First-principles data

Li24NiZn7P4(20-21) surface in P3m1, spin polarization neglected by DFT-PBEsol → surface energy per unit area 0.76 J/m^2
AgHgCdTe3(201) surface in C2/m by r2SCAN+rVV10 → surface energy per unit area 0.34 J/m^2
Zr14NbAg2Hg2Sn(201) surface in P42/m by r2SCAN+rVV10 → surface energy per unit area 2.09 J/m^2
CuMg23Cd7InO32(010) surface in P1 by DFT-r2SCAN (remark: may be polar) → surface energy per unit area 1.34 J/m^2
CoCu2Ga7 in P4/mnc, (102) surface, no spin by DFT-r2SCAN → surface energy per unit area 0.86 J/m^2
PtSi2(110) surface in Fm-3m by DFT-r2SCAN → surface energy per unit area 0.95 J/m^2
In8Ge6O20(BO4)(PO4) in P1, (110) surface by DFT-r2SCAN (remark: may be polar) → surface energy per unit area 1.09 J/m^2
titanium tritelluride (TiTe3) in P21/m, (001) surface by r2SCAN+D4 → surface energy per unit area 0.17 J/m^2
Ca3Hf5C5O3(0001) surface in R3m by DFT-r2SCAN → surface energy per unit area 1.58 J/m^2
La5Sc3O12 in P-1, (100) surface by DFT-r2SCAN → surface energy per unit area 1.06 J/m^2
Ti2Cd2N(0001) surface in P-3m1 by DFT-r2SCAN → surface energy per unit area 0.90 J/m^2
NiCoO2(11-3) surface in C2/m by DFT-r2SCAN → surface energy per unit area 1.52 J/m^2
Ba2Ca3Si2N6(10-1) surface in P-1 by DFT-r2SCAN → surface energy per unit area 0.72 J/m^2
Zn2GeTe4 in I-4, (001) surface by r2SCAN+rVV10 → surface energy per unit area 0.51 J/m^2
As2S5 in Fdd2, (331) surface by r2SCAN+rVV10 (remark: perhaps lowered by a distortion) → surface energy per unit area 0.33 J/m^2
ZnInSnN3(310) surface in Cc by r2SCAN+rVV10 (remark: may be polar) → surface energy per unit area 1.84 J/m^2